Simulation summary

We ran r²SCAN on Ag₂Pd₆BP [R3̄] and found that its nearest neighbours (Pd–B) is 2.08 Å, its nearest neighbours (Pd–P) is 2.38 Å and its nearest neighbours (Ag–P) is 2.69 Å.
We ran r²SCAN+rVV10 on Ag₂BaSiTe₂S₂ [Fmm2] and found that its nearest neighbours (Si–S) is 2.11 Å, its nearest neighbours (Si–Te) is 2.52 Å, its nearest neighbours (Ag–Te) is 2.75 Å and its nearest neighbours (Ba–S) is 3.32 Å.
When Mn₂Ca₃N₄ [Pnna] is calculated with r²SCAN, the nearest neighbours (Mn–N) is 1.82 Å and the nearest neighbours (Ca–N) is 2.40 Å.
When RhMn₄V₅ [P4/mmm] is calculated with r²SCAN, the nearest neighbours (V–Mn) is 2.57 Å and the nearest neighbours (V–Rh) is 2.64 Å.